Calculated properties

Task: estimate the r²SCAN+U+rVV10 result for V(AsO<sub>4</sub>)F in P2<sub>1</sub>2<sub>1</sub>2<sub>1</sub>.
Answer: net spin moment 0.14 μ_B/atom

Q: What does r2SCAN meta-GGA give for KCr3MnH12 in P1?
A: The net spin moment is 0.00 μ_B/atom.